In-Ga-Zn oxide (amorphous, 2:1:3 metal atomic ratio), In atom (with a share of the trapped electrons; neighbours O at 2.12, 2.12, 2.17 and 2.21 Å; nearest metal Ga at 2.83 Å; 1.94 Å from the defect) at an O vacancy (charge 0; the missing O was bonded to 1 In, 2 Ga and 1 Zn; nearest metals Ga at 1.5 Å, In at 1.9 Å, Zn at 2.0 Å, Ga at 2.4 Å and In at 3.2 Å) by LAK on r2SCAN geometries (remark: such values missed their lab check, which had only other elements; a learned potential made the glass) -> quadrupole coupling constant C_Q of ¹¹⁵In 187 MHz, EFG asymmetry parameter η 0.41
orthorhombic (Pca2_1) Hf0.5Zr0.5O2(001) ferroelectric capacitor with W(110) electrodes at zero bias, thickness 8 cation layers, ordered alloy, bcc-W strained to the film's in-plane lattice, single domain, abrupt interfaces, cubic fluorite as the polarization reference, top interface enriched by 1/2 F per outermost cation, polarization pointing up by r2SCAN+rVV10 (remark: not checked against measurements; includes any change in the interface's reconstruction) -> energy change from the stoichiometric interface (relative to F2 at 0 K, uncorrected) -4.39 eV per F added
amorphous oxide of In and Zn in the atomic ratio 1:1, O atom (of a hydroxyl; neighbours Zn at 2.02 Å (which has 4 O), In at 2.21 Å (6 O), Zn at 2.27 Å (5 O); H at 0.990 Å; 0.99 Å from the defect) at interstitial H (charge +1; as a hydroxyl; nearest metals Zn at 2.4 Å, In at 2.5 Å, Zn at 2.6 Å, In at 2.6 Å and In at 2.7 Å) by LAK on r2SCAN geometries (remark: such values missed their lab check; a learned potential made the glass; the sign means little, as η is near 1) -> NQCC C_Q for ¹⁷O -4.67 MHz, EFG asymmetry parameter η 0.95
methyl-functionalized amorphous SiO2 (model of SiOCH) with 2.8 Si-CH3/nm² and 1.4 OH/nm², tricarbonyl(cycloheptatriene)molybdenum adsorbed, cell footprint 1.45 nm², gas pressure set to 10 Pa by transition-state theory on ωB97M-V//r2SCAN+rVV10 (remark: not checked against measurements; one patch of a glass that a learned potential made; the slab may have a lower form) -> log10(equilibrium coverage) of the molecularly adsorbed species at 250 °C, as a fraction of sites and with reactions neglected -7.3
NH_Se in free-standing monolayer 1T-PtSe2 by r2SCAN+rVV10 (remark: a lower bound, as the guest's own compounds aren't counted; not checked against measurements) -> E_f (q = 0), Pt-rich, μ_N from N2 gas and μ_H from H2 gas 0.74 eV, E_f (q = 0), Se-rich, μ_N from N2 gas and μ_H from H2 gas 1.27 eV
formation of the MoFCl4⁺/Cl⁻ ion pair in electron collisions with free MoFCl5 molecules by PBE0-D3(BJ)//ωB97X-D3(BJ) (remark: not checked against measurements) -> minimum energy thermochemically required for the reaction at 0 K 7.11 eV
ZnInGaO4 (R3m), Ge on In's site, ordered model, charge +1, no free-carrier scattering, 1e20 defects/cm³, 300 K, relaxation-time approximation by r2SCAN + T-matrix and Boltzmann transport (remark: this method missed its lab check on dopants that give free carriers; the defect's scattering is probably a little low; the real, disordered material conducts heat much less well) -> frequency up to which the spectral thermal conductivity integrates to 50% of κ_lat 1.7 THz, phonon mean free path at 50% cumulative thermal conductivity 220 nm
pristine (101) face of TiO2 in the anatase structure, ordered monolayer of the phosphonic acid C8H19O3P (R-PO(OH)2 → RPO3H* + H*, R = octyl, H* on a surface anion) by BEEF-vdW on rev-vdW-DF2 geometries (remark: not checked against measurements; a small difference, which magnifies errors) -> incremental reaction energy per added molecule (2.58 → 3.45 nm⁻², negative if exothermic) -2.1 eV
neutral Li atom interacting with a neutral Ca atom in vacuum, lowest-lying state found, unrestricted orbitals by scalar-relativistic CCSD(T) (remark: unlike r2SCAN's) -> N_α − N_β at R = 0.7 Å 1, N_α − N_β at R = 1.1 Å 1, N_α − N_β at R = 1.2 Å 1, N_α − N_β at R = 1.3 Å 1, N_α − N_β at R = 1.4 Å 1, N_α − N_β at R = 1.5 Å 1
bare RuAl (110) substrate, surface Al atom (bonded to 6 Ru and 2 Al, and to O of the adsorbate; level with the adsorbate-free surface's top heavy atom; one of 2 alike) beside reacted RuO4 (split into O2Ru (on Al and Ru) and 2 × O (on Al and Ru)), θ = 1.00 nm⁻² by r2SCAN ΔSCF on r2SCAN+rVV10 geometries (remark: its lab check passed, but had no case like this; its calibration, in a metal, may not carry over; other products may be lower) -> Fermi-referenced Al 2p3/2 XPS binding energy calibrated to a single measured peak 71.98 eV
C (Fd-3m), interstitial Li, charge +1 by r²SCAN -> direction-independent on-site spring constant k of lithium 29.3 eV/Å²
hydrogenated amorphous silicon carbon nitride (SiCN:H) with 39 at.% H (model composition Si36N22C28H54), one He atom, transition-state structure in one cell's limiting constriction, whose centre lies 1.88 Å from the nearest atom of the undistorted network, shortest contact 2.17 Å from guest He to host H by r2SCAN+rVV10 (remark: the glass is a bond-switching model) -> helium partial charge from Bader analysis -0.02 e, greatest distance moved by any atom of the glass 0.41 Å, energy cost of deforming the glass 0.03 eV